Relaxed structures from a DFT study of W on Ge's site at the 90° Shockley partial in Ge (Fd-3m)

They can include metastable forms and reference structures, such as a clean host or a free molecule. Learned potentials proposed many of the starting structures, and made any amorphous part.

The defect in the dipole's cell (Ge575W, charge -2), relaxed in r2SCAN:
576
Lattice="19.6782 -19.7375 0.0104 21.9969 19.7375 -0.0297 0 0 16.0607" pbc="T T T"
Ge 20.493 -16.861 0.025
Ge 22.775 -16.027 0.017
Ge 15.724 -13.573 0.026
Ge 22.686 -13.571 0.009
Ge 18.043 -12.744 0.019
Ge 24.965 -12.709 0.001
Ge 11.013 -10.296 0.025
Ge 18.021 -10.273 0.012
Ge 20.344 -9.454 0.005
Ge 20.382 -6.99 0.003
Ge 15.736 -6.156 0.001
Ge 22.708 -6.167 -0.004
Ge 8.609 -6.146 0.013
Ge 29.567 -3.843 -0.003
Ge 36.288 -3.767 -0.009
Ge 8.523 -3.67 0.001
Ge 15.841 -3.686 -0.001
Ge 22.824 -3.704 -0.004
Ge 3.816 -2.881 0.026
Ge 18.215 -2.876 -0.003
Ge 25.158 -2.882 -0.01
Ge 18.534 -0.423 0.002
Ge 38.163 -0.443 0.044
Ge 28.177 0.259 0.003
Ge 28.312 2.752 -0.007
Ge 7.67 2.913 -0.006
Ge 21.17 2.868 -0.003
Ge 14.361 3.017 0.008
Ge 23.524 3.692 0.005
Ge 37.796 3.693 0.007
Ge 16.664 3.764 -0.005
Ge 30.689 6.027 0.048
Ge 16.722 6.201 -0.008
Ge 23.623 6.155 -0.001
Ge 33.01 6.94 0.014
Ge 19.029 7.006 -0.009
Ge 25.97 6.958 0.013
Ge 25.988 9.431 0.001
Ge 19.043 9.455 -0.008
Ge 21.348 10.281 -0.01
Ge 28.32 10.254 0.016
Ge 21.305 12.739 -0.011
Ge 28.287 12.734 -0.001
Ge 16.7 13.526 -0.022
Ge 23.611 13.562 -0.008
Ge 23.509 16.022 -0.007
Ge 18.864 16.841 -0.012
Ge 3.476 -0.418 0.093
Ge 35.781 0.336 0.131
Ge 1.106 0.409 0.051
Ge 7.943 0.445 0.075
Ge 35.486 2.821 0.06
Ge 30.733 3.502 0.173
Ge 13.925 0.639 0.27
Ge 31.922 -0.682 0.408
Ge 11.605 0.647 1.303
Ge 11.044 2.999 1.837
Ge 12.198 -6.082 1.945
Ge 12.234 -3.577 1.875
Ge 24.375 0.392 1.925
Ge 8.713 7.059 1.929
Ge 17.031 -16.853 2.033
Ge 19.328 -16.019 2.032
Ge 19.23 -13.561 2.023
Ge 26.121 -13.533 1.994
Ge 14.515 -12.772 2.031
Ge 21.533 -12.736 2.015
Ge 14.516 -10.282 2.018
Ge 21.504 -10.279 2.009
Ge 28.373 -10.258 1.968
Ge 16.849 -9.451 2.021
Ge 30.683 -9.503 1.985
Ge 9.841 -9.437 2.032
Ge 23.807 -9.445 2.004
Ge 30.673 -7.088 1.985
Ge 16.886 -6.974 2.021
Ge 23.843 -6.995 2.002
Ge 9.843 -6.928 2.016
Ge 32.97 -6.334 1.994
Ge 19.23 -6.164 2.012
Ge 26.152 -6.179 1.985
Ge 32.938 -3.942 1.998
Ge 5.024 -3.692 2.039
Ge 19.343 -3.697 2.014
Ge 26.258 -3.732 1.987
Ge 35.142 -2.958 1.985
Ge 21.694 -2.874 2
Ge 28.557 -2.92 2.007
Ge 7.348 -2.829 2.047
Ge 14.681 -2.816 1.984
Ge 34.402 -0.589 2.04
Ge 21.995 -0.419 1.982
Ge 17.499 0.422 2.031
Ge 39.324 0.416 2.007
Ge 24.7 2.847 1.991
Ge 4.258 2.882 2.018
Ge 17.727 2.88 2.006
Ge 27.11 3.61 1.995
Ge 34.151 3.583 2.028
Ge 20.052 3.703 2.004
Ge 6.503 3.763 1.98
Ge 13.274 3.897 1.989
Ge 27.158 6.1 2.001
Ge 34.186 6.083 2.019
Ge 20.152 6.161 1.999
Ge 13.3 6.302 1.997
Ge 29.52 6.906 2.048
Ge 15.608 7.04 1.999
Ge 22.475 6.989 2.001
Ge 29.514 9.412 2.016
Ge 15.604 9.469 2.001
Ge 22.5 9.452 2
Ge 17.898 10.286 1.996
Ge 24.824 10.273 2.003
Ge 17.848 12.731 1.995
Ge 24.79 12.741 2.002
Ge 20.137 13.559 1.995
Ge 27.111 13.576 2.006
Ge 20.029 16.01 1.99
Ge 22.31 16.846 1.996
Ge 21.982 19.307 2.016
Ge 29.353 -0.561 2.101
Ge 15.182 -0.385 2.079
Ge 4.655 0.43 2.097
Ge 31.896 2.357 2.141
Ge 7.073 -0.359 2.2
W 31.87 -0.108 2.785
Ge 11.741 -0.358 3.609
Ge 31.873 -2.618 3.769
Ge 11.129 -2.765 3.91
Ge 25.435 -0.44 3.938
Ge 27.788 0.326 3.867
Ge 35.772 0.397 3.926
Ge 9.887 3.851 3.858
Ge 9.874 6.275 3.912
Ge 20.506 -16.849 4.039
Ge 22.787 -16.008 4.035
Ge 15.733 -13.572 4.031
Ge 22.694 -13.554 4.023
Ge 18.051 -12.744 4.03
Ge 24.984 -12.719 4.012
Ge 11.011 -10.297 4.037
Ge 18.028 -10.277 4.023
Ge 24.956 -10.27 4.007
Ge 20.348 -9.457 4.017
Ge 13.338 -9.421 4.014
Ge 27.251 -9.436 3.983
Ge 20.386 -6.995 4.012
Ge 27.279 -6.999 3.988
Ge 13.355 -6.919 3.988
Ge 22.706 -6.166 4.005
Ge 29.589 -6.216 3.988
Ge 8.68 -6.057 4.035
Ge 15.718 -6.127 4.025
Ge 29.712 -3.795 3.957
Ge 22.823 -3.708 4.001
Ge 36.284 -3.744 4.004
Ge 15.796 -3.646 4.03
Ge 8.665 -3.535 4.027
Ge 3.787 -2.889 4.035
Ge 18.192 -2.863 4.022
Ge 25.149 -2.89 3.986
Ge 3.456 -0.425 4.046
Ge 38.172 -0.431 3.982
Ge 1.124 0.423 4.025
Ge 20.888 0.413 4.021
Ge 28.244 2.765 4.03
Ge 14.298 2.907 3.973
Ge 21.183 2.868 4.005
Ge 35.497 2.868 3.986
Ge 7.62 3.014 4.013
Ge 16.612 3.711 4.007
Ge 23.538 3.688 3.991
Ge 37.818 3.697 4.009
Ge 16.701 6.166 4.003
Ge 23.636 6.158 4
Ge 32.996 6.939 4.019
Ge 19.013 6.984 4.003
Ge 25.985 6.965 3.997
Ge 12.162 7.071 4.002
Ge 19.033 9.437 3.998
Ge 26.008 9.448 4.003
Ge 12.153 9.489 4.002
Ge 14.458 10.27 4.014
Ge 21.338 10.269 4.005
Ge 28.347 10.287 4.013
Ge 14.422 12.698 4.021
Ge 21.295 12.728 4.002
Ge 28.336 12.785 4.008
Ge 16.698 13.547 4.003
Ge 23.6 13.55 4.005
Ge 23.489 16.009 4.002
Ge 18.866 16.849 3.992
Ge 18.514 -0.41 4.077
Ge 14.038 0.445 4.059
Ge 30.714 3.464 4.055
Ge 30.673 6.012 4.065
Ge 8.043 0.624 4.303
Ge 30.907 -0.126 5.028
Ge 10.354 0.636 5.343
Ge 32.863 -3.639 5.87
Ge 28.711 -0.606 5.916
Ge 10.923 2.978 5.866
Ge 8.736 7.055 5.945
Ge 19.321 -16.026 6.05
Ge 19.226 -13.565 6.041
Ge 26.127 -13.508 6.033
Ge 14.555 -12.733 6.038
Ge 21.531 -12.74 6.034
Ge 14.531 -10.256 6.02
Ge 21.499 -10.282 6.027
Ge 28.394 -10.247 5.983
Ge 23.803 -9.453 6.013
Ge 9.837 -9.443 6.043
Ge 16.864 -9.442 6.028
Ge 30.692 -9.439 6.012
Ge 16.896 -6.973 6.021
Ge 23.83 -7.005 6.012
Ge 30.691 -7.013 6.006
Ge 9.841 -6.938 6.04
Ge 19.239 -6.165 6.018
Ge 26.136 -6.195 5.996
Ge 12.191 -6.09 6.012
Ge 32.944 -6.11 5.985
Ge 26.226 -3.759 5.995
Ge 5.006 -3.713 6.031
Ge 19.354 -3.703 6.015
Ge 12.22 -3.587 5.986
Ge 28.546 -3.029 5.963
Ge 21.704 -2.874 6.008
Ge 35.149 -2.9 6.011
Ge 7.309 -2.824 6.023
Ge 22.017 -0.422 6.011
Ge 34.898 -0.431 6.022
Ge 24.362 0.411 5.972
Ge 39.34 0.417 5.986
Ge 4.267 2.9 6.032
Ge 17.716 2.872 6.016
Ge 24.664 2.866 6.008
Ge 13.236 3.739 5.99
Ge 20.051 3.694 6.009
Ge 27.043 3.661 5.991
Ge 34.326 3.681 6.039
Ge 6.519 3.793 6.041
Ge 27.132 6.137 6.014
Ge 13.27 6.185 5.992
Ge 20.151 6.157 6.009
Ge 34.231 6.155 6.021
Ge 29.489 6.941 6.027
Ge 15.576 6.993 6.009
Ge 22.478 6.977 6.008
Ge 15.589 9.436 6.011
Ge 22.501 9.442 6.009
Ge 29.502 9.434 6.027
Ge 17.891 10.255 6.004
Ge 24.825 10.258 6.012
Ge 17.853 12.7 5.994
Ge 24.784 12.727 6.01
Ge 20.136 13.556 6.007
Ge 27.103 13.558 6.013
Ge 20.034 16.016 6.001
Ge 22.32 16.849 6.01
Ge 22.024 19.319 6.007
Ge 17.019 -16.855 6.051
Ge 14.636 -2.815 6.064
Ge 6.794 -0.386 6.133
Ge 4.488 0.431 6.076
Ge 17.332 0.427 6.087
Ge 14.903 -0.348 6.197
Ge 32.002 2.82 6.164
Ge 32.648 0.432 6.601
Ge 10.222 -0.392 7.624
Ge 10.847 -2.804 7.918
Ge 9.89 3.842 7.905
Ge 22.784 -16.018 8.05
Ge 22.696 -13.559 8.041
Ge 24.976 -12.692 8.033
Ge 18.024 -10.268 8.041
Ge 24.953 -10.249 8.025
Ge 13.343 -9.453 8.03
Ge 20.346 -9.449 8.034
Ge 27.255 -9.428 7.993
Ge 13.378 -6.965 8.004
Ge 20.38 -6.987 8.032
Ge 27.279 -6.987 8.005
Ge 15.733 -6.158 8.031
Ge 22.704 -6.164 8.022
Ge 29.586 -6.181 8.016
Ge 8.608 -6.144 8.044
Ge 36.304 -3.787 7.989
Ge 8.521 -3.668 8.032
Ge 15.84 -3.688 8.029
Ge 22.817 -3.703 8.021
Ge 29.632 -3.732 8.033
Ge 18.215 -2.88 8.024
Ge 25.15 -2.881 8.003
Ge 18.541 -0.428 8.027
Ge 25.442 -0.425 7.991
Ge 38.321 -0.43 8.025
Ge 20.881 0.413 8.006
Ge 27.805 0.387 7.956
Ge 36.015 0.385 8.012
Ge 28.192 2.835 8.006
Ge 7.672 2.917 8.024
Ge 21.169 2.867 8.022
Ge 14.366 3.014 8.036
Ge 23.52 3.691 8.019
Ge 37.824 3.709 8.044
Ge 16.671 3.761 8.021
Ge 30.642 6.097 8.05
Ge 16.727 6.198 8.015
Ge 23.623 6.155 8.023
Ge 9.868 6.265 7.953
Ge 32.997 6.933 8.031
Ge 12.168 7.042 7.99
Ge 19.034 7.005 8.018
Ge 25.968 6.959 8.026
Ge 25.987 9.432 8.026
Ge 12.16 9.464 7.987
Ge 19.046 9.455 8.015
Ge 14.446 10.302 7.994
Ge 21.352 10.277 8.017
Ge 28.319 10.253 8.037
Ge 21.306 12.737 8.014
Ge 28.285 12.733 8.027
Ge 14.401 12.752 7.983
Ge 16.708 13.518 7.994
Ge 23.613 13.559 8.02
Ge 23.508 16.021 8.019
Ge 18.877 16.839 8.01
Ge 20.503 -16.854 8.058
Ge 15.734 -13.562 8.053
Ge 18.053 -12.736 8.05
Ge 11.006 -10.297 8.055
Ge 31.943 -2.955 8.063
Ge 3.816 -2.881 8.055
Ge 3.482 -0.416 8.123
Ge 1.117 0.415 8.085
Ge 7.94 0.448 8.108
Ge 35.52 2.829 8.057
Ge 30.616 3.599 8.078
Ge 13.933 0.637 8.3
Ge 32.497 -0.656 8.8
Ge 11.609 0.646 9.329
Ge 12.235 -3.577 9.906
Ge 34.785 -0.637 9.854
Ge 11.047 2.999 9.863
Ge 26.124 -13.532 10.024
Ge 21.535 -12.734 10.046
Ge 14.5 -10.299 10.047
Ge 21.504 -10.276 10.038
Ge 28.378 -10.254 9.995
Ge 30.691 -9.5 10.007
Ge 23.807 -9.441 10.034
Ge 30.682 -7.082 10.004
Ge 23.836 -6.99 10.029
Ge 9.842 -6.927 10.048
Ge 19.222 -6.171 10.042
Ge 26.146 -6.173 10.014
Ge 12.197 -6.082 9.976
Ge 19.334 -3.703 10.044
Ge 26.233 -3.719 10.019
Ge 35.221 -3.032 10.033
Ge 21.683 -2.878 10.029
Ge 28.544 -2.92 10.045
Ge 14.683 -2.816 10.015
Ge 28.765 -0.455 10.011
Ge 21.952 -0.42 10.034
Ge 24.305 0.411 10.002
Ge 17.734 2.876 10.034
Ge 24.659 2.862 10.032
Ge 20.059 3.699 10.037
Ge 27.053 3.652 10.044
Ge 6.505 3.763 10.011
Ge 13.278 3.896 10.014
Ge 27.13 6.131 10.042
Ge 34.154 6.05 10.039
Ge 20.156 6.159 10.029
Ge 13.303 6.3 10.02
Ge 15.61 7.045 10.011
Ge 22.48 6.984 10.034
Ge 8.716 7.062 9.956
Ge 22.502 9.449 10.03
Ge 15.604 9.478 9.999
Ge 17.901 10.283 10.02
Ge 24.826 10.268 10.035
Ge 17.853 12.727 10.018
Ge 24.789 12.739 10.033
Ge 20.142 13.556 10.022
Ge 27.111 13.574 10.038
Ge 20.034 16.008 10.018
Ge 22.315 16.844 10.027
Ge 17.039 -16.854 10.071
Ge 19.334 -16.018 10.067
Ge 19.232 -13.559 10.055
Ge 14.5 -12.798 10.059
Ge 16.839 -9.465 10.051
Ge 9.838 -9.437 10.064
Ge 16.877 -6.984 10.051
Ge 32.971 -6.292 10.068
Ge 32.954 -3.874 10.074
Ge 5.022 -3.693 10.07
Ge 7.345 -2.829 10.077
Ge 15.192 -0.386 10.111
Ge 4.646 0.429 10.136
Ge 17.514 0.418 10.064
Ge 39.348 0.417 10.057
Ge 4.259 2.883 10.051
Ge 34.166 3.526 10.052
Ge 29.491 6.929 10.077
Ge 29.505 9.429 10.051
Ge 21.998 19.307 10.055
Ge 7.066 -0.359 10.233
Ge 31.696 2.775 10.151
Ge 31.047 0.373 10.417
Ge 11.743 -0.357 11.636
Ge 11.129 -2.764 11.94
Ge 9.888 3.846 11.885
Ge 9.873 6.268 11.938
Ge 24.974 -12.736 12.042
Ge 24.937 -10.292 12.036
Ge 20.341 -9.464 12.046
Ge 27.229 -9.475 12.011
Ge 13.334 -9.43 12.046
Ge 20.378 -7.001 12.043
Ge 27.231 -7.048 12.019
Ge 13.352 -6.925 12.019
Ge 29.541 -6.321 12.009
Ge 22.697 -6.17 12.036
Ge 29.562 -3.917 12.022
Ge 22.804 -3.711 12.034
Ge 25.125 -2.889 12.027
Ge 25.357 -0.431 12.03
Ge 38.151 -0.44 12.014
Ge 35.741 0.341 11.959
Ge 27.674 0.367 12.019
Ge 35.474 2.819 12.043
Ge 14.3 2.908 12.001
Ge 21.182 2.868 12.049
Ge 7.621 3.009 12.043
Ge 16.614 3.71 12.03
Ge 37.797 3.679 12.037
Ge 16.703 6.165 12.02
Ge 23.634 6.159 12.045
Ge 19.014 6.984 12.032
Ge 12.163 7.06 12.025
Ge 19.033 9.438 12.028
Ge 12.155 9.475 12.023
Ge 26.005 9.451 12.045
Ge 14.47 10.225 12.028
Ge 21.338 10.268 12.036
Ge 14.45 12.641 12.04
Ge 21.294 12.727 12.034
Ge 28.334 12.786 12.043
Ge 16.713 13.517 12.042
Ge 23.599 13.549 12.038
Ge 23.487 16.009 12.036
Ge 18.886 16.845 12.032
Ge 20.501 -16.856 12.076
Ge 22.781 -16.018 12.068
Ge 15.721 -13.588 12.063
Ge 22.686 -13.566 12.054
Ge 18.041 -12.755 12.059
Ge 11.005 -10.306 12.068
Ge 18.02 -10.287 12.053
Ge 8.679 -6.056 12.066
Ge 15.715 -6.131 12.057
Ge 36.321 -3.78 12.069
Ge 15.794 -3.649 12.062
Ge 8.665 -3.534 12.057
Ge 31.796 -3.024 12.089
Ge 3.786 -2.891 12.068
Ge 18.191 -2.864 12.056
Ge 3.442 -0.428 12.088
Ge 18.514 -0.411 12.124
Ge 1.102 0.414 12.083
Ge 14.041 0.446 12.087
Ge 20.891 0.412 12.087
Ge 28.17 2.806 12.084
Ge 23.536 3.689 12.054
Ge 30.641 6.083 12.119
Ge 32.998 6.921 12.059
Ge 25.982 6.969 12.056
Ge 28.345 10.287 12.058
Ge 30.607 3.584 12.192
Ge 8.042 0.62 12.334
Ge 31.199 -0.684 12.644
Ge 10.356 0.635 13.371
Ge 28.947 -0.666 13.819
Ge 10.922 2.976 13.895
Ge 28.381 -10.275 14.012
Ge 23.792 -9.467 14.043
Ge 30.683 -9.485 14.037
Ge 30.673 -7.071 14.036
Ge 23.815 -7.019 14.043
Ge 32.976 -6.308 14.041
Ge 26.118 -6.216 14.028
Ge 12.191 -6.09 14.043
Ge 32.937 -3.895 14.035
Ge 26.183 -3.778 14.034
Ge 12.221 -3.587 14.016
Ge 28.488 -3.052 14.016
Ge 35.142 -2.935 14.05
Ge 17.711 2.878 14.049
Ge 13.234 3.738 14.019
Ge 20.046 3.697 14.048
Ge 13.268 6.183 14.022
Ge 20.147 6.16 14.044
Ge 8.729 7.033 13.973
Ge 15.581 6.972 14.032
Ge 22.474 6.981 14.048
Ge 15.6 9.405 14.032
Ge 22.497 9.444 14.044
Ge 17.892 10.25 14.04
Ge 17.855 12.696 14.045
Ge 24.782 12.729 14.044
Ge 20.136 13.557 14.042
Ge 27.101 13.559 14.046
Ge 20.039 16.017 14.046
Ge 22.32 16.849 14.048
Ge 16.996 -16.869 14.086
Ge 19.303 -16.039 14.078
Ge 19.214 -13.576 14.071
Ge 26.119 -13.521 14.063
Ge 21.52 -12.751 14.063
Ge 14.545 -12.747 14.07
Ge 14.526 -10.267 14.052
Ge 21.489 -10.293 14.057
Ge 9.838 -9.445 14.078
Ge 16.859 -9.449 14.059
Ge 16.895 -6.978 14.053
Ge 9.842 -6.94 14.069
Ge 19.238 -6.168 14.052
Ge 5.005 -3.713 14.063
Ge 19.353 -3.705 14.05
Ge 21.702 -2.875 14.05
Ge 7.309 -2.826 14.053
Ge 14.635 -2.814 14.095
Ge 34.842 -0.471 14.086
Ge 22.035 -0.425 14.082
Ge 4.487 0.426 14.11
Ge 17.323 0.432 14.123
Ge 24.396 0.399 14.099
Ge 39.25 0.394 14.063
Ge 4.264 2.893 14.063
Ge 24.675 2.858 14.07
Ge 27.058 3.649 14.105
Ge 34.299 3.651 14.086
Ge 6.516 3.784 14.071
Ge 27.135 6.126 14.073
Ge 34.224 6.131 14.066
Ge 29.491 6.933 14.122
Ge 29.504 9.431 14.074
Ge 24.822 10.261 14.051
Ge 21.969 19.312 14.061
Ge 6.793 -0.388 14.164
Ge 14.898 -0.346 14.229
Ge 31.969 2.802 14.179
Ge 32.529 0.37 14.337
Ge 10.224 -0.392 15.653
Ge 10.848 -2.804 15.947
Ge 9.888 3.836 15.937
Ge 27.236 -9.463 16.021
Ge 13.381 -6.963 16.033
Ge 27.249 -7.032 16.032
Ge 29.553 -6.263 16.041
Ge 31.867 -3.09 16.037
Ge 25.658 -0.454 16.039
Ge 20.873 0.414 16.048
Ge 9.864 6.257 15.986
Ge 12.163 7.033 16.024
Ge 12.155 9.453 16.026
Ge 14.465 10.224 16.033
Ge 14.438 12.643 16.037
Ge 24.937 -10.271 16.054
Ge 13.348 -9.45 16.062
